Formula  Case  Method  Remark  Result
amorphous InGaZnO4 with a low mass density of 5.24 g cm⁻³  O atom (bonded to 2 Ga and 1 Zn; 2.57 Å from the defect) at interstitial H (charge -1; as a hydroxyl; nearest metals Ga at 2.4 Å, Zn at 2.5 Å, Ga at 2.6 Å, Zn at 2.6 Å and Zn at 3.0 Å)  r²SCAN  not checked against measurements; a learned potential made the glass; metals trap two of the electrons, and in HSE06 such forms are almost never as stable as charge +1; includes a lasting rearrangement of the glass; without the cell's charged background, about 0.2 eV higher per unit of positive charge; with the core hole its sign may differ  initial-state O 1s binding-energy shift (relative to its element's mean in the defect-free film) 0.28 eV; initial-state O 1s binding-energy shift (relative to the same atom without the defect) 0.25 eV
methyl-terminated amorphous SiO2 with residual OH (2.8 Si-CH3 and 1.4 OH per nm²), a model of SiOCH  reaction O-H* + Ru(PhEt)(Et-chd) → O-Ru(PhEt)(Et-chd·H)* (Ru(PhEt)(Et-chd) = (1-ethyl-1,4-cyclohexadiene)(ethylbenzene)ruthenium) at a full inhibitor layer of (dimethylamino)trimethylsilane (bound by SiMe3(NMe2) + H* → SiC3H9* + C2H7N; 0.7 per nm²), A = 1.45 nm² per cell  HSE06-D3(BJ)//r2SCAN+rVV10  not checked against measurements; one patch of a glass that a learned potential made; the slab may have a lower form  reaction energy (from the separated reactants to the adsorbed products) -0.05 eV
(0001) face of bare ruthenium  ordered monolayer of the thiol C11H24S (R-SH → RS* + ½ H2, R = undecyl), 5.29 molecules/nm², 1 per cell  rev-vdW-DF2  this kind of calculation missed its lab check; such changes were mostly too negative  change in work function on coating -2.48 eV